DFT results

| Compound | System | Functional | Remark | IR intensity per cell with the field normal to the surface [km/mol] |
|---|---|---|---|---|
| a-SiO2 surface at a coverage of 4.1 OH/nm² | band of the O-H stretch of hydrogen-bonded OH bonded to Si (the higher in wavenumber of 2 such; one mode per cell) at the reacting site before the step O-H* + SiH3(NiPr2) → O-SiH3* + HNiPr2, 1.5 nm² cell | r2SCAN+rVV10 | not checked against measurements; one small patch, and a learned potential made the glass | 0.3 |